Relaxed structures from a DFT study of Al substituting for Si at the coincidence interface of Pnma NiSi(010) with Ta-terminated WC-type TaN(0001)

They can include metastable forms and reference structures, such as a clean host or a free molecule. Learned potentials proposed many of the starting structures, and made any amorphous part.

A periodic cell (AlN57Ni72Si71Ta76), relaxed in r2SCAN with the first 58 atoms held:
277
Lattice="5.1101 5.5699 0 -15.3303 11.1397 0 -0.7997 1.3897 23.2833" pbc="T T T"
Ni -5.706 10.782 0.133
Si 3.203 4.311 0.188
Ni 1.537 6.147 0.25
Si -11.714 9.911 0.244
Ni -13.407 11.469 0.21
Si -9.02 13.521 0.212
Ni -1.057 0.913 0.331
Si 0.641 2.353 0.281
Si -1.726 4.547 0.31
Si -9.802 7.371 0.289
Si -7.123 8.72 0.261
Ni -8.191 11.133 0.304
Ni -10.764 12.067 0.304
Ni -5.947 6.6 0.428
Ni -0.877 6.773 0.406
Si -4.217 8.342 0.368
Si -1.801 9.191 0.352
Ni -3.2 11.145 0.428
Ni -3.438 6.082 0.469
Si 0.846 8.458 0.471
N -1.903 2.437 19.924
N 2.139 5.364 19.903
N 0.242 7.666 19.917
N -12.416 11.509 19.925
N -9.488 11.824 19.906
N -6.497 12.125 19.926
N -14.309 13.854 19.919
N -11.359 14.149 19.904
N -8.415 14.457 19.9
N -10.294 16.795 19.917
N -3.801 4.75 19.964
N -0.84 5.051 19.951
N -5.695 7.109 19.98
N -2.747 7.384 19.996
N -10.554 9.184 19.959
N -7.588 9.476 19.951
N -4.634 9.766 19.971
N -1.7 10.045 20.001
N -3.565 12.411 19.983
Ta 1.862 7.042 21.324
Ta -7.904 11.197 21.326
Ta -9.766 13.466 21.331
Ta -0.34 1.745 21.382
Ta 0.819 4.392 21.363
Ta -4.139 6.348 21.449
Ta -1.116 6.737 21.421
Ta -5.986 8.781 21.414
Ta -0.087 9.301 21.376
Ta -4.951 11.445 21.409
Ta -12.706 13.131 21.354
Ta -6.839 13.784 21.362
Ta -11.604 15.769 21.408
Ta -8.736 16.132 21.385
Ta -2.147 4.115 21.474
Ta -7.13 6.185 21.466
Ta -8.928 8.512 21.467
Ta -3.072 9.076 21.471
Ta -10.824 10.837 21.452
Ni -10.799 14.222 1.742
Si -7.124 12.453 1.811
Si -12.504 12.712 1.828
Si -9.953 16.375 1.758
Ni 1.774 3.716 1.886
Si 0.138 5.344 1.931
Si -9.838 10.745 1.915
Ni -8.214 14.825 1.859
Ni -0.777 3.148 1.951
Si 2.622 7.218 1.951
Ni -10.761 8.616 1.97
Ni -3.252 3.901 2.14
Si -4.979 5.387 2.106
Si -7.448 6.953 2.13
Ni -5.746 8.6 2.129
Si -2.356 7.154 2.159
Ni -0.656 8.703 2.223
Ni -8.216 9.199 2.202
Si -4.84 10.786 2.187
Ni -3.185 9.301 2.26
Si 3.48 4.317 3.443
Ni -0.759 0.941 3.464
Si 0.932 2.444 3.546
Ni -13.488 11.396 3.51
Ni -10.892 12.094 3.478
Si -9.2 13.589 3.491
Ni 1.788 5.868 3.605
Si -11.777 9.898 3.568
Ni -8.336 11.404 3.629
Si -1.6 4.418 3.7
Si -9.281 7.974 3.733
Ni -3.316 5.885 3.814
Ni -0.737 6.576 3.754
Si 0.947 8.091 3.779
Si -6.68 9.844 3.811
Ni -5.838 12.054 3.77
Ni -5.863 6.534 3.89
Si -4.205 8.058 3.868
Si -1.591 9.927 3.878
Ni -3.301 11.38 3.868
Si -12.51 12.701 5.128
Ni -10.847 14.199 5.122
Si -10.003 16.37 5.133
Ni -0.615 3.087 5.231
Ni 1.936 3.733 5.219
Si 2.798 7.15 5.216
Si -10.005 10.82 5.22
Ni -8.305 14.867 5.205
Si 0.272 5.267 5.333
Ni -10.887 8.624 5.326
Si -7.47 12.694 5.311
Ni -3.168 3.767 5.422
Ni -8.339 9.281 5.374
Si -4.88 5.258 5.518
Si -7.466 7.104 5.526
Si -2.311 7.14 5.463
Ni -0.623 8.65 5.503
Ni -3.212 9.292 5.539
Si -4.924 10.787 5.49
Ni -5.779 8.617 5.572
Ni -0.726 0.978 6.736
Ni -13.47 11.43 6.733
Si 0.946 2.478 6.918
Ni 1.919 5.857 6.921
Ni -8.48 11.424 6.939
Ni -10.967 12.097 6.87
Si -9.32 13.661 6.888
Si -11.788 15.404 6.868
Si -1.47 4.362 6.987
Si -9.37 8.002 7.045
Si -11.816 9.897 6.955
Ni -3.22 5.823 7.109
Ni -0.624 6.541 7.051
Si 1.066 8.045 7.117
Ni -5.943 12.087 7.087
Ni -5.847 6.503 7.207
Si -4.151 8.021 7.241
Si -6.844 9.885 7.167
Si -1.602 9.866 7.232
Ni -3.322 11.363 7.159
Al -10.019 16.48 8.419
Si -12.576 12.581 8.527
Ni -8.299 14.91 8.54
Ni 2.001 3.679 8.561
Si 3.037 7.053 8.596
Si -10.041 10.901 8.61
Si -7.647 12.72 8.621
Ni -10.857 14.139 8.593
Ni -0.48 3.245 8.669
Ni -3 3.743 8.7
Si 0.519 5.383 8.738
Si -2.202 7.026 8.728
Ni -8.468 9.193 8.693
Si -4.805 5.212 8.813
Si -7.527 7.096 8.835
Ni -11.009 8.629 8.771
Ni -5.843 8.625 8.807
Ni -0.494 8.578 8.807
Si -4.963 10.875 8.754
Ni -3.214 9.282 8.902
Ni -13.644 11.467 10.206
Ni -3.218 5.648 10.426
Ni 2.325 5.599 10.404
Ni -5.865 6.531 10.431
Ni -11.119 12.119 10.355
Si 0.867 2.554 10.472
Si -1.135 4.722 10.517
Si -9.767 7.659 10.501
Si -12.058 9.907 10.518
Ni -6.498 11.966 10.511
Si -12.061 14.545 10.496
Si -9.492 14.753 10.466
Ni 0.139 6.663 10.582
Si -4.234 7.954 10.592
Si -7.321 9.701 10.615
Si -1.46 9.989 10.618
Ni -3.208 11.495 10.572
Si -8.827 12.183 10.639
Ni -1.754 2.479 10.652
Si 4.527 6.027 10.66
Si 1.148 8.762 10.665
Ni -9.722 9.936 10.702
Ni -2.026 7.844 10.777
Ni -5.057 9.975 10.759
Ta -12.74 13.178 12.636
Ta 0.723 4.409 12.656
Ta 1.794 6.994 12.703
Ta -13.81 10.534 12.696
Ta -9.759 13.49 12.714
Ta -6.708 13.803 12.662
Ta -11.659 15.836 12.748
Ta -0.357 1.782 12.811
Ta -2.309 4.089 12.765
Ta -7.027 6.115 12.786
Ta -4.101 6.428 12.777
Ta -1.189 6.636 12.78
Ta -8.82 8.511 12.774
Ta -5.964 8.751 12.771
Ta -3.07 9.158 12.753
Ta -0.124 9.333 12.781
Ta -10.808 10.91 12.763
Ta -7.837 11.165 12.779
Ta -4.903 11.482 12.768
N -1.955 2.417 14.2
N 1.02 2.734 14.182
N -3.858 4.764 14.239
N -0.882 5.037 14.208
N 2.083 5.359 14.167
N -8.637 6.833 14.236
N -5.689 7.109 14.246
N -2.768 7.417 14.216
N 0.187 7.67 14.2
N -10.509 9.189 14.179
N -7.538 9.475 14.236
N -4.642 9.776 14.221
N -1.695 10.052 14.245
N -12.429 11.512 14.163
N -9.442 11.822 14.207
N -6.478 12.128 14.203
N -11.369 14.153 14.158
N -8.364 14.459 14.155
N -10.278 16.796 14.195
Ta -0.332 1.742 15.627
Ta -2.225 4.077 15.639
Ta 0.741 4.377 15.597
Ta -1.151 6.715 15.643
Ta 1.811 7.013 15.612
Ta -8.923 8.497 15.644
Ta -10.812 10.84 15.618
Ta -7.845 11.141 15.634
Ta -4.892 11.43 15.648
Ta -12.702 13.177 15.589
Ta -9.736 13.479 15.601
Ta -6.77 13.78 15.6
Ta -11.629 15.812 15.608
Ta -8.664 16.113 15.6
Ta -7.054 6.144 15.67
Ta -4.102 6.428 15.661
Ta -5.972 8.785 15.658
Ta -3.028 9.07 15.657
Ta -0.074 9.353 15.652
N 2.093 5.353 17.045
N -12.426 11.518 17.046
N -14.307 13.864 17.048
N -11.353 14.154 17.038
N -8.389 14.456 17.04
N -1.94 2.426 17.064
N -3.828 4.764 17.096
N -0.867 5.057 17.075
N -5.704 7.115 17.11
N -2.754 7.406 17.103
N 0.205 7.697 17.077
N -10.542 9.181 17.065
N -7.581 9.471 17.086
N -4.625 9.76 17.1
N -1.677 10.045 17.11
N -9.467 11.816 17.055
N -6.502 12.119 17.068
N -3.547 12.405 17.101
N -10.274 16.789 17.051
Ta -0.327 1.745 18.498
Ta -2.208 4.084 18.534
Ta 0.753 4.379 18.498
Ta -1.137 6.716 18.531
Ta 1.83 7.016 18.49
Ta -8.934 8.498 18.54
Ta -5.977 8.78 18.543
Ta -0.061 9.354 18.533
Ta -10.822 10.835 18.514
Ta -7.86 11.133 18.501
Ta -4.9 11.426 18.534
Ta -12.703 13.177 18.484
Ta -9.747 13.476 18.477
Ta -6.783 13.777 18.502
Ta -11.625 15.815 18.492
Ta -8.667 16.111 18.493
Ta -7.055 6.14 18.562
Ta -4.095 6.424 18.555
Ta -3.02 9.065 18.561

A periodic cell (AlN57Ni72Si71Ta76), relaxed in r2SCAN with the first 58 atoms held:
277
Lattice="5.1101 5.5699 0 -15.3303 11.1397 0 -0.7997 1.3897 23.2833" pbc="T T T"
Ni -5.706 10.782 0.133
Si 3.203 4.311 0.188
Ni 1.537 6.147 0.25
Si -11.714 9.911 0.244
Ni -13.407 11.469 0.21
Si -9.02 13.521 0.212
Ni -1.057 0.913 0.331
Si 0.641 2.353 0.281
Si -1.726 4.547 0.31
Si -9.802 7.371 0.289
Si -7.123 8.72 0.261
Ni -8.191 11.133 0.304
Ni -10.764 12.067 0.304
Ni -5.947 6.6 0.428
Ni -0.877 6.773 0.406
Si -4.217 8.342 0.368
Si -1.801 9.191 0.352
Ni -3.2 11.145 0.428
Ni -3.438 6.082 0.469
Si 0.846 8.458 0.471
N -1.903 2.437 19.924
N 2.139 5.364 19.903
N 0.242 7.666 19.917
N -12.416 11.509 19.925
N -9.488 11.824 19.906
N -6.497 12.125 19.926
N -14.309 13.854 19.919
N -11.359 14.149 19.904
N -8.415 14.457 19.9
N -10.294 16.795 19.917
N -3.801 4.75 19.964
N -0.84 5.051 19.951
N -5.695 7.109 19.98
N -2.747 7.384 19.996
N -10.554 9.184 19.959
N -7.588 9.476 19.951
N -4.634 9.766 19.971
N -1.7 10.045 20.001
N -3.565 12.411 19.983
Ta 1.862 7.042 21.324
Ta -7.904 11.197 21.326
Ta -9.766 13.466 21.331
Ta -0.34 1.745 21.382
Ta 0.819 4.392 21.363
Ta -4.139 6.348 21.449
Ta -1.116 6.737 21.421
Ta -5.986 8.781 21.414
Ta -0.087 9.301 21.376
Ta -4.951 11.445 21.409
Ta -12.706 13.131 21.354
Ta -6.839 13.784 21.362
Ta -11.604 15.769 21.408
Ta -8.736 16.132 21.385
Ta -2.147 4.115 21.474
Ta -7.13 6.185 21.466
Ta -8.928 8.512 21.467
Ta -3.072 9.076 21.471
Ta -10.824 10.837 21.452
Ni -10.801 14.222 1.746
Si -7.139 12.462 1.816
Si -12.505 12.712 1.829
Si -9.955 16.373 1.752
Ni -0.778 3.149 1.948
Ni 1.777 3.717 1.895
Si 0.139 5.343 1.932
Si 2.619 7.219 1.95
Si -9.846 10.753 1.921
Ni -8.218 14.825 1.862
Ni -10.768 8.621 1.972
Ni -3.252 3.899 2.145
Si -4.981 5.384 2.104
Si -7.458 6.958 2.126
Ni -5.755 8.605 2.129
Si -2.359 7.156 2.158
Ni -0.658 8.701 2.224
Ni -8.226 9.203 2.198
Si -4.849 10.789 2.187
Ni -3.192 9.304 2.257
Si 3.487 4.317 3.45
Ni -0.761 0.942 3.454
Si 0.926 2.442 3.548
Ni -13.494 11.401 3.509
Ni -10.905 12.099 3.495
Si -9.216 13.6 3.503
Ni 1.795 5.87 3.61
Si -11.787 9.902 3.573
Ni -8.349 11.412 3.635
Si -1.6 4.413 3.705
Si -9.291 7.983 3.735
Ni -3.321 5.885 3.809
Ni -0.739 6.573 3.753
Si 0.951 8.083 3.781
Si -6.695 9.851 3.808
Ni -5.849 12.062 3.768
Ni -5.875 6.539 3.881
Si -4.216 8.06 3.861
Si -1.603 9.934 3.869
Ni -3.315 11.387 3.865
Si -10.006 16.393 5.138
Ni 1.936 3.735 5.206
Si 2.822 7.142 5.234
Si -10.016 10.829 5.231
Si -12.532 12.688 5.159
Ni -10.861 14.209 5.151
Ni -8.317 14.88 5.216
Ni -0.614 3.085 5.251
Si 0.273 5.27 5.331
Ni -10.899 8.634 5.33
Si -7.476 12.699 5.316
Ni -3.175 3.768 5.417
Ni -8.353 9.288 5.38
Si -4.895 5.257 5.503
Si -7.482 7.111 5.519
Si -2.328 7.15 5.45
Ni -0.636 8.655 5.486
Ni -3.229 9.299 5.531
Si -4.942 10.794 5.488
Ni -5.794 8.624 5.564
Ni -0.693 0.97 6.82
Ni -13.504 11.434 6.829
Si 0.969 2.505 6.915
Ni 1.919 5.865 6.923
Ni -8.489 11.429 6.946
Ni -10.985 12.109 6.89
Si -9.32 13.65 6.883
Si -11.791 15.431 6.879
Si -1.487 4.389 6.981
Ni -0.645 6.558 7.026
Si -9.386 8.007 7.049
Si -11.824 9.906 6.964
Ni -3.247 5.832 7.087
Si 1.036 8.056 7.102
Ni -5.955 12.092 7.095
Ni -5.87 6.508 7.19
Si -4.171 8.024 7.232
Si -6.852 9.889 7.167
Si -1.627 9.865 7.218
Ni -3.341 11.367 7.152
Si -10.02 16.448 8.449
Ni -8.338 14.947 8.534
Ni -0.487 3.23 8.606
Ni 1.996 3.708 8.567
Si 2.991 7.075 8.596
Si -10.049 10.899 8.613
Si -12.555 12.645 8.559
Si -7.662 12.739 8.628
Ni -10.843 14.206 8.594
Ni -3.021 3.759 8.668
Si 0.535 5.441 8.72
Si -2.235 7.011 8.726
Ni -8.478 9.195 8.692
Si -4.848 5.209 8.789
Si -7.543 7.094 8.831
Ni -11.036 8.645 8.785
Ni -5.859 8.624 8.807
Ni -0.533 8.587 8.8
Si -4.972 10.874 8.755
Ni -3.236 9.274 8.9
Ni -13.666 11.498 10.187
Al -1.157 4.777 10.432
Ni 2.247 5.571 10.437
Ni -3.351 5.651 10.441
Ni -5.899 6.524 10.435
Ni -11.114 12.147 10.36
Si 0.822 2.609 10.461
Si -9.773 7.668 10.5
Si -12.066 9.951 10.519
Ni -6.496 11.969 10.511
Si -12.076 14.552 10.501
Si -9.486 14.728 10.491
Ni -1.745 2.433 10.634
Si 4.471 5.985 10.584
Ni 0.182 6.801 10.6
Si -4.263 7.948 10.59
Si -7.329 9.7 10.614
Si -1.502 9.972 10.606
Ni -3.227 11.497 10.573
Si -8.821 12.173 10.645
Si -3.876 3.285 10.674
Ni -9.73 9.941 10.701
Ni -2.054 7.807 10.778
Ni -5.069 9.973 10.76
Ta -12.731 13.169 12.637
Ta 0.729 4.401 12.675
Ta 1.81 6.997 12.702
Ta -13.789 10.521 12.694
Ta -9.746 13.476 12.728
Ta -6.708 13.801 12.66
Ta -11.646 15.829 12.738
Ta -0.336 1.759 12.775
Ta -2.285 4.082 12.78
Ta -7.031 6.11 12.784
Ta -4.099 6.436 12.78
Ta -1.171 6.634 12.783
Ta -8.822 8.508 12.775
Ta -5.967 8.749 12.774
Ta -3.074 9.154 12.75
Ta -0.118 9.326 12.76
Ta -10.802 10.905 12.77
Ta -7.833 11.161 12.783
Ta -4.903 11.479 12.77
N -1.939 2.412 14.196
N 1.026 2.731 14.174
N -3.848 4.762 14.23
N -0.87 5.037 14.219
N 2.095 5.356 14.165
N -8.636 6.83 14.236
N -5.688 7.106 14.245
N -2.762 7.414 14.218
N 0.194 7.67 14.197
N -10.507 9.185 14.18
N -7.537 9.472 14.238
N -4.641 9.774 14.222
N -1.69 10.047 14.239
N -12.421 11.507 14.166
N -9.437 11.816 14.214
N -6.476 12.127 14.203
N -11.362 14.148 14.158
N -8.358 14.454 14.162
N -10.269 16.79 14.188
Ta -0.326 1.739 15.618
Ta -2.219 4.075 15.64
Ta 0.747 4.375 15.598
Ta -1.146 6.715 15.643
Ta 1.819 7.011 15.61
Ta -8.921 8.494 15.645
Ta -0.069 9.352 15.644
Ta -10.809 10.837 15.622
Ta -7.842 11.138 15.637
Ta -4.89 11.427 15.649
Ta -12.698 13.175 15.587
Ta -9.732 13.476 15.605
Ta -6.767 13.777 15.602
Ta -11.623 15.81 15.604
Ta -8.66 16.11 15.6
Ta -7.05 6.141 15.669
Ta -4.098 6.426 15.66
Ta -5.97 8.782 15.66
Ta -3.024 9.068 15.655
N 2.098 5.352 17.044
N -12.424 11.517 17.046
N -14.304 13.861 17.045
N -11.351 14.152 17.038
N -8.386 14.455 17.042
N -10.271 16.788 17.049
N -1.935 2.424 17.062
N -3.825 4.762 17.093
N -0.862 5.056 17.076
N -5.702 7.113 17.11
N -2.751 7.405 17.103
N 0.209 7.697 17.075
N -10.54 9.179 17.067
N -7.579 9.469 17.087
N -4.622 9.758 17.1
N -1.673 10.043 17.108
N -9.465 11.814 17.058
N -6.5 12.117 17.069
N -3.545 12.403 17.101
Ta -0.325 1.744 18.496
Ta -2.206 4.083 18.533
Ta 0.755 4.378 18.497
Ta -1.135 6.716 18.531
Ta 1.832 7.016 18.489
Ta -8.933 8.496 18.541
Ta -5.976 8.779 18.543
Ta -0.059 9.353 18.531
Ta -10.821 10.834 18.515
Ta -7.858 11.132 18.502
Ta -4.899 11.425 18.535
Ta -12.701 13.176 18.483
Ta -9.746 13.476 18.479
Ta -6.782 13.776 18.503
Ta -11.624 15.814 18.491
Ta -8.666 16.111 18.494
Ta -7.054 6.138 18.561
Ta -4.094 6.423 18.555
Ta -3.018 9.064 18.56

A periodic cell (AlN57Ni72Si71Ta76), relaxed in r2SCAN with the first 58 atoms held:
277
Lattice="5.1101 5.5699 0 -15.3303 11.1397 0 -0.7997 1.3897 23.2833" pbc="T T T"
Ni -5.706 10.782 0.133
Si 3.203 4.311 0.188
Ni 1.537 6.147 0.25
Si -11.714 9.911 0.244
Ni -13.407 11.469 0.21
Si -9.02 13.521 0.212
Ni -1.057 0.913 0.331
Si 0.641 2.353 0.281
Si -1.726 4.547 0.31
Si -9.802 7.371 0.289
Si -7.123 8.72 0.261
Ni -8.191 11.133 0.304
Ni -10.764 12.067 0.304
Ni -5.947 6.6 0.428
Ni -0.877 6.773 0.406
Si -4.217 8.342 0.368
Si -1.801 9.191 0.352
Ni -3.2 11.145 0.428
Ni -3.438 6.082 0.469
Si 0.846 8.458 0.471
N -1.903 2.437 19.924
N 2.139 5.364 19.903
N 0.242 7.666 19.917
N -12.416 11.509 19.925
N -9.488 11.824 19.906
N -6.497 12.125 19.926
N -14.309 13.854 19.919
N -11.359 14.149 19.904
N -8.415 14.457 19.9
N -10.294 16.795 19.917
N -3.801 4.75 19.964
N -0.84 5.051 19.951
N -5.695 7.109 19.98
N -2.747 7.384 19.996
N -10.554 9.184 19.959
N -7.588 9.476 19.951
N -4.634 9.766 19.971
N -1.7 10.045 20.001
N -3.565 12.411 19.983
Ta 1.862 7.042 21.324
Ta -7.904 11.197 21.326
Ta -9.766 13.466 21.331
Ta -0.34 1.745 21.382
Ta 0.819 4.392 21.363
Ta -4.139 6.348 21.449
Ta -1.116 6.737 21.421
Ta -5.986 8.781 21.414
Ta -0.087 9.301 21.376
Ta -4.951 11.445 21.409
Ta -12.706 13.131 21.354
Ta -6.839 13.784 21.362
Ta -11.604 15.769 21.408
Ta -8.736 16.132 21.385
Ta -2.147 4.115 21.474
Ta -7.13 6.185 21.466
Ta -8.928 8.512 21.467
Ta -3.072 9.076 21.471
Ta -10.824 10.837 21.452
Ni -10.802 14.223 1.748
Si -7.138 12.465 1.815
Si -12.506 12.713 1.829
Si -9.956 16.375 1.754
Ni -0.779 3.15 1.948
Ni 1.776 3.719 1.893
Si 0.14 5.346 1.932
Si -9.849 10.753 1.922
Ni -8.219 14.826 1.863
Si 2.617 7.219 1.951
Ni -10.768 8.621 1.976
Ni -3.252 3.902 2.142
Si -4.98 5.386 2.104
Si -7.455 6.961 2.126
Ni -5.752 8.609 2.129
Si -2.358 7.16 2.156
Ni -0.656 8.705 2.223
Ni -8.224 9.206 2.199
Si -4.845 10.793 2.188
Ni -3.188 9.308 2.257
Si 3.481 4.322 3.449
Ni -0.763 0.946 3.453
Si 0.926 2.447 3.548
Ni -13.496 11.404 3.509
Ni -10.906 12.101 3.497
Si -9.218 13.604 3.506
Ni 1.791 5.874 3.616
Si -11.79 9.905 3.577
Ni -8.346 11.416 3.625
Si -1.6 4.418 3.701
Si -9.288 7.986 3.737
Ni -3.318 5.891 3.808
Ni -0.739 6.578 3.752
Si 0.95 8.09 3.781
Si -6.689 9.856 3.807
Ni -5.846 12.065 3.772
Ni -5.867 6.543 3.881
Si -4.208 8.065 3.862
Si -1.595 9.938 3.871
Ni -3.307 11.391 3.863
Ni -10.87 14.215 5.146
Si -10.011 16.398 5.138
Ni -0.617 3.089 5.244
Ni 1.927 3.742 5.214
Si 2.817 7.149 5.235
Si -10.009 10.836 5.232
Si -12.541 12.694 5.16
Ni -8.322 14.885 5.222
Si 0.267 5.277 5.335
Ni -10.9 8.639 5.333
Si -7.481 12.697 5.316
Ni -3.174 3.776 5.416
Ni -8.346 9.296 5.373
Si -4.885 5.269 5.511
Si -7.466 7.114 5.518
Si -2.321 7.152 5.456
Ni -0.63 8.661 5.494
Ni -3.216 9.304 5.532
Si -4.929 10.795 5.486
Ni -5.782 8.628 5.564
Ni -0.703 0.978 6.815
Ni -13.516 11.453 6.833
Si 0.948 2.517 6.928
Ni 1.911 5.874 6.926
Ni -10.996 12.118 6.885
Si -9.335 13.639 6.868
Si -11.8 15.44 6.876
Si -1.49 4.385 6.978
Ni -0.638 6.559 7.042
Si -9.355 8 7.03
Si -11.831 9.932 6.952
Ni -8.495 11.436 6.961
Ni -3.235 5.844 7.107
Si 1.045 8.067 7.107
Ni -5.947 12.095 7.077
Ni -5.851 6.517 7.202
Si -4.157 8.04 7.238
Si -6.84 9.903 7.16
Si -1.606 9.88 7.224
Ni -3.323 11.373 7.152
Ni -8.368 14.954 8.473
Si -10.032 16.465 8.452
Ni -0.509 3.259 8.648
Ni 1.983 3.715 8.568
Si 2.986 7.081 8.595
Si -10.065 10.898 8.623
Si -12.554 12.635 8.584
Si -7.648 12.773 8.624
Ni -10.859 14.22 8.582
Ni -3.023 3.765 8.692
Si 0.483 5.406 8.728
Si -2.205 7.038 8.731
Ni -10.989 8.629 8.672
Ni -8.462 9.211 8.673
Si -4.82 5.236 8.819
Si -7.533 7.112 8.829
Ni -5.846 8.64 8.807
Ni -0.51 8.603 8.808
Si -4.964 10.899 8.752
Ni -3.223 9.303 8.902
Ni -13.715 11.54 10.216
Ni 2.246 5.608 10.409
Ni -3.217 5.662 10.423
Ni -5.88 6.553 10.435
Al -12.045 9.915 10.438
Ni -11.083 12.203 10.37
Si 0.832 2.625 10.464
Si -1.135 4.724 10.513
Si -9.816 7.718 10.509
Ni -6.504 11.997 10.521
Si -12.081 14.571 10.493
Si -9.497 14.755 10.475
Ni -1.769 2.485 10.634
Si 4.442 6.013 10.576
Ni 0.101 6.697 10.578
Si -4.244 7.969 10.594
Si -7.305 9.715 10.601
Si -1.488 10.016 10.62
Ni -3.23 11.555 10.592
Si -8.806 12.195 10.648
Si 1.142 8.782 10.661
Ni -9.664 9.975 10.706
Ni -2.042 7.867 10.778
Ni -5.054 9.997 10.756
Ta 0.721 4.399 12.647
Ta -12.725 13.169 12.631
Ta 1.796 6.99 12.694
Ta -13.777 10.512 12.696
Ta -9.741 13.481 12.731
Ta -6.704 13.773 12.706
Ta -11.65 15.828 12.727
Ta -0.345 1.755 12.771
Ta -2.305 4.08 12.759
Ta -7.026 6.116 12.792
Ta -4.101 6.427 12.773
Ta -1.193 6.635 12.776
Ta -8.816 8.504 12.773
Ta -5.961 8.749 12.771
Ta -3.069 9.157 12.759
Ta -0.128 9.328 12.776
Ta -10.793 10.906 12.763
Ta -7.828 11.151 12.786
Ta -4.898 11.478 12.775
N -1.945 2.408 14.186
N 1.024 2.726 14.164
N -3.856 4.76 14.232
N -0.88 5.032 14.201
N 2.091 5.353 14.155
N -8.634 6.829 14.24
N -5.686 7.107 14.247
N -2.767 7.414 14.215
N 0.188 7.665 14.194
N -10.502 9.181 14.186
N -7.535 9.469 14.241
N -4.641 9.773 14.225
N -1.693 10.048 14.248
N -12.42 11.507 14.162
N -9.436 11.815 14.214
N -6.474 12.122 14.217
N -11.36 14.148 14.155
N -8.354 14.447 14.174
N -10.268 16.787 14.18
Ta -0.327 1.737 15.611
Ta -2.221 4.072 15.633
Ta 0.745 4.371 15.588
Ta -1.147 6.71 15.639
Ta 1.816 7.008 15.603
Ta -8.919 8.493 15.648
Ta -0.07 9.349 15.648
Ta -10.808 10.836 15.621
Ta -7.841 11.136 15.64
Ta -12.699 13.174 15.583
Ta -9.732 13.476 15.607
Ta -6.766 13.776 15.613
Ta -11.625 15.809 15.598
Ta -8.659 16.11 15.599
Ta -7.05 6.14 15.673
Ta -4.099 6.424 15.659
Ta -5.969 8.781 15.661
Ta -3.024 9.066 15.659
Ta -4.888 11.425 15.654
N 2.096 5.349 17.039
N -12.424 11.517 17.044
N -14.305 13.861 17.04
N -11.352 14.153 17.035
N -8.387 14.455 17.045
N -10.272 16.788 17.045
N -1.937 2.422 17.058
N -3.825 4.76 17.093
N -0.864 5.053 17.07
N -5.701 7.112 17.111
N -2.751 7.402 17.103
N 0.209 7.693 17.074
N -10.538 9.18 17.07
N -7.578 9.468 17.09
N -4.622 9.757 17.103
N -1.673 10.041 17.111
N -9.465 11.813 17.059
N -6.499 12.115 17.074
N -3.544 12.402 17.104
Ta -0.325 1.744 18.493
Ta -2.205 4.082 18.53
Ta 0.755 4.377 18.494
Ta -1.135 6.714 18.529
Ta 1.832 7.014 18.487
Ta -8.933 8.496 18.542
Ta -5.976 8.778 18.545
Ta -0.059 9.352 18.531
Ta -10.821 10.834 18.516
Ta -7.859 11.132 18.504
Ta -4.899 11.424 18.537
Ta -12.702 13.177 18.482
Ta -9.747 13.476 18.479
Ta -6.782 13.776 18.506
Ta -11.624 15.814 18.489
Ta -8.666 16.111 18.493
Ta -7.053 6.138 18.562
Ta -4.093 6.422 18.555
Ta -3.018 9.063 18.561
